r2SCAN ΔSCF on r2SCAN+rVV10 geometries predicts that a C atom (bonded to 2 H, N and C; one of 4 alike) of intact adsorbed Zr(NEtMe)4 on bare Mo(110) (coverage 0.65 per nm²) (remark: its lab check passed, but had no case like this) has a C 1s binding energy (referenced to the Fermi level, calibrated to one measured line) of 285.62 eV. RPBE//rev-vdW-DF2 predicts that SiH2Cl adsorbed on Si-terminated tetragonal MoSi2(112) precovered with 3.6 (Cp) per nm² (1.65 nm² cell) (remark: the same calculation in rev-vdW-DF2 missed its lab check on clean surfaces; the search may have missed a lower arrangement of the layer) has a ΔE_form with SiH4, HCl and H2 gases as the energy reference of 0.11 eV. rev-vdW-DF2 gives the band of the antisymmetric deformation of CH3 bonded to Si (mixed with the umbrella of CH3 bonded to N; 5 modes per cell) at the reacting site after the step SiMe3(NMe2) → SiMe3* + NMe2* on pristine (0001) face of beta-Si3N4 (slab model with a cell area of 1.5 nm²) (remark: such values missed their lab check in r2SCAN+rVV10; the product may have lower forms) a harmonic freq. (intensity-weighted avg.) of 1372 1/cm. HSE06 gives a Mn-for-Zr substitution in monoclinic zirconia (space group #14) (charge 0, spin 3/2, about C1 symmetry, nucleus: Mn with 6 O at 1.84 to 2.16 Å, part of the defect and with the most spin) (remark: transition-metal guests' couplings missed their lab check; the orbital term is left out, and may be large) a manganese-55 hyperfine tensor eigenvalue closest to zero of -115 MHz, a ⁵⁵Mn principal HFCC Aii (intermediate in magnitude) of -128 MHz, a ⁵⁵Mn hyperfine matrix eigenvalue with the largest absolute value of -131 MHz and a contact hyperfine coupling of manganese-55 arising from core spin polarization of -266 MHz. r2SCAN on HSE06 geometries gives a Li–Mn defect pair (Li_i–Mn_Ga) in gallium nitride (charge +1, spin 2, about C1 symmetry, nucleus: Ga with 4 N at 1.93 to 1.96 Å, 3.01 Å from the atom with the most spin) (remark: the sign means little, as η is near 1) a ⁶⁹Ga quadrupolar coupling constant CQ of -7.30 MHz. HSE06 on r2SCAN geometries gives a Zn atom (bonded to 4 O; 3.30 Å from the defect) at an O vacancy with one H 3.9 Å away (charge -1; as H on metal; the missing O was bonded to 3 Ga; the metals nearest to the vacant site are Ga at 1.3 Å, Ga at 1.5 Å, Zn at 1.8 Å, Zn at 3.2 Å and Zn at 3.3 Å) in amorphous Ga-Zn mixed oxide with a molar Ga-to-Zn ratio of 1:1 (remark: such values missed their lab check; a learned potential made the glass; metals trap two of the electrons) a zinc-67 quadrupolar coupling C_Q of 16.7 MHz. HSE06 on r2SCAN+rVV10 geometries predicts that antipolar Pbca-HfO2 with 6.25% of the host cations replaced by yttrium and 6.25% by vanadium (σ = 0, single SQS configuration, Hf28Y2V2O64) (remark: not checked against measurements) has an energy relative to the polar orthorhombic Pca2_1 phase of 11.9 meV per formula unit. RPBE gives a single B adatom on W(211) (remark: the same calculation in r2SCAN+rVV10 missed its lab check on barriers) a minimum activation energy for surface diffusion by hopping of 0.959 eV. r2SCAN on HSE06 geometries predicts that a vanadium-for-In substitution in cubic indium oxide (charge 0, spin 1, on the In site with 6 O at a mean 2.19 Å, about C2 symmetry, nucleus: In with 6 O at 2.18 to 2.22 Å, 3.8 Å from the atom with the most spin, mean of 2 alike) has a CQ(¹¹⁵In) of 140 MHz and a site spin magnetisation (Voronoi-cell integration) of 0.001 electrons. RPBE + harmonic transition-state theory on rescaled rev-vdW-DF2 geometries and vibrations gives outward hopping of B at the Al termination of NiAl(100) (1.5 at./nm² of B, subsurface-to-surface migration between the most stable sites, starting depth up to 2.15 Å) (remark: not checked against measurements; a host atom moved far off its site; metastable, as a structure with a displaced host atom lies lower; the saddle leads to a state with a displaced host atom) a common logarithm of the first-order rate constant (s⁻¹) at 200 °C of 9.4, a common logarithm of the first-order rate constant (s⁻¹) at 300 °C of 10.0 and a common logarithm of the first-order rate constant (s⁻¹) at 400 °C of 10.5. PBEsol ΔSCF on HSE06 geometries predicts that a Si atom (bonded to 1 O at 1.62 Å, 1 N at 1.84 Å and 2 Si at 2.41 to 2.44 Å; bonded to the added N; 0.8 Å into the Si from the interface) at a Si dangling bond (backed by three Si) with N in place of the Si (charge 0; 1.2 Å into the Si from the interface) in a stack of HfO2/Si(001) (remark: atoms' shifts narrowly missed their lab check; one small model of the interface; the frozen core made Si's shifts 12% too large in test molecules) has a Si 2p BE shift (zero at the mean line inside defect-free Si) of 1.09 eV, a Si 2p initial-state shift with respect to the average binding energy in the interior of the silicon without the defect of 0.70 eV and a total minus initial-state Si 2p binding energy shift, both relative to the interior average of the defect-free Si of 0.39 eV. PBE0-D3(BJ) on r2SCAN+rVV10 geometries gives the reaction Ge-S + HCl → Ge-Cl + H-S of one molecule with one Ge-S bond in non-crystalline GeS2 (one bond selected for low ETS, r = 2.15 Å, CN(attacked Ge) = 3 S, CN(leaving S) = 2 Ge, θ(Ge–S–Ge) = 105°) (remark: the same calculation in r2SCAN+rVV10 missed its lab check on reaction energies; a learned potential made the glass; other bonds change too; the molecule splits at another bond first; includes a settling of the glass itself) a net reaction energy E_rxn (reference: molecule in vacuum and empty glass matrix, negative values favorable) of -1.35 eV. RPBE on rescaled r2SCAN geometries predicts that interstitial He (He_i) diffusion in iridium monosilicide (space group #62) (pathway passes through substitutional He on the Si site, with the Si atom kicked out) (remark: not checked against measurements; one hop wasn't confirmed by a DFT saddle, so a barrier may be higher) has a migration energy Em along [010] excluding zero-point energy of 0.93 eV and an activation energy for migration parallel to [010] including r2SCAN zero-point energy of 0.87 eV. HSE06 predicts that F on O's site next to Y on Hf's site in HfO2 (space group Pca21) (in its lowest form at each charge) (remark: not checked against measurements) has a (0/-2) charge transition level above the VBM of 5.64 eV, a dε(0/-2)/dP, referenced to the VBM of 14 meV/GPa and a ∂(E_CBM − ε(0/-2))/∂P of -5 meV/GPa. r2SCAN+rVV10 gives the reaction Sc(NH2)2* + F* + NH3(g) → Sc(NH2)3* + HF(g) at a top Sc atom (originally bonded to 5 F) on fivefold site of ScF3(100) (in-plane supercell area: 1.62 nm2) (remark: not checked against measurements; a state may be metastable; includes a rearrangement of the surface) an energy of reaction for ligand uptake of 1.49 eV. HSE06-D3(BJ) on r2SCAN+rVV10 geometries gives one Cl atom on free-standing single-layer 1H-WSe2 with an opposite-face Se divacancy of minimal separation (remark: r2SCAN+rVV10 missed the one such barrier measured; bonds of the sheet break open; partly strain, at r2SCAN+rVV10's lattice constant) a ΔE‡ for passage through the sheet (from the landing site) of 3.16 eV, a TS energy for crossing the sheet (free-atom reference) of -0.42 eV, an energy relative to ½ Cl2 at the transition state for passing through of 0.90 eV and a ΔETS (permeation, pristine-sheet adatom reference) of 0.51 eV. transition-state theory on r2SCAN+rVV10 with PBEsol's prefactor predicts that a single W adatom at an A step (with a square microfacet) of Rh(111) (remark: this method missed its lab check on barriers; the adatom is metastable, as it's lower once it enters or rearranges the surface; the slab's magnetism may be an artefact) has an intralayer hop rate per path on the terrace, 25 °C of 140000 s⁻¹, an intralayer hop rate per path on the terrace, 100 °C of 4e+06 s⁻¹, an intralayer hop rate per path on the terrace, 250 °C of 1.9e+08 s⁻¹ and an intralayer hop rate per path on the terrace, 400 °C of 1.6e+09 s⁻¹. PBEsol on HSE06 geometries predicts that a Na-for-Al substitution in aluminum nitride (charge +1, spin 3/2, about C3v symmetry, nucleus: Al with 4 N at 1.87 to 1.88 Å, 1.88 Å from the atom with the most spin, mean of 6 alike) (remark: the isotropic part lacks core polarization) has an isotropic hyperfine parameter a for ²⁷Al of -7.30 MHz and a ²⁷Al anisotropic hyperfine constant b (A∥ = a + 2b) of 0.26 MHz. rev-vdW-DF2 predicts that an ordered monolayer of the carboxylic acid C12H25NO2 (R-COOH → RCOO* + H*, R = 11-aminoundecyl, H* on a surface anion) on clean rutile TiO2 (110) surface (Γ = 3.49 molecules nm⁻², 2/cell) (remark: this kind of calculation missed its lab check; sensitive to the slab's thickness; such changes were mostly too negative; protons moved, so the layer isn't quite the equation's product) has a work function shift ΔΦ on coating (vacuum-level step, excluding band bending) of -2.48 eV. HSE06 gives Mo on Al's site in InAl3As4 (space group P-43m) (an ordered alloy) a shortest Mo–As bond length, q = +1 of 2.47 Å, a magnitude of the Mo displacement from its lattice site for defect charge +1 of 0.01 Å, a shortest Mo–As bond length, q = 0 of 2.52 Å and a magnitude of the Mo displacement from its lattice site for defect charge 0 of 0.01 Å. optB88-vdW//rev-vdW-DF2 predicts that SiBrCH3* → SiCH3* + Br* on the Si-terminated Mo5Si3(110) surface (remark: not checked against measurements) has a reaction energy with each species adsorbed separately of -0.46 eV. rev-vdW-DF2 predicts that a 3-layer stack of α-In2Se3-type In2S3 (fourfold side up) in AcBbA BaCcB CbAaC stacking (sites lettered from the bottom, anions in capitals) (remark: not checked against measurements; rough, as the gap is nearly or fully closed) has an electrostatic potential offset between vacuum plateaus (top minus bottom) of 2777.4 mV and a vertical 2D polarization (up is positive) of 24.592 pC/m. r2SCAN+rVV10 predicts that isolated Sc atom on substrate-free 1H-WS2 single layer with a same-side S vacancy pair on nearest-neighbour sites of the upper face (remark: not checked against measurements) has a penetration barrier from above, relative to the landing site of 5.25 eV and a through-sheet diffusion barrier from below, starting at the landing site of 3.15 eV. DD-PBE0 on HSE06 geometries predicts that a Bi-for-Si substitution in sinoite (disilicon dinitride oxide) (charge 0, spin 1/2, about C1 symmetry, nucleus: N with 2 Si at 1.70 to 1.71 Å and 1 Bi at 2.10 Å, 3.35 Å from the atom with the most spin) has an a_iso(¹⁴N) of 20.3 MHz, a ¹⁴N dipolar HFCC A_dip (A∥ = A_iso + 2A_dip) of 4.93 MHz, a quadrupolar coupling constant CQ for nitrogen-14 of -2.56 MHz and a site spin magnetisation (Voronoi-cell integration) of 0.086 electrons.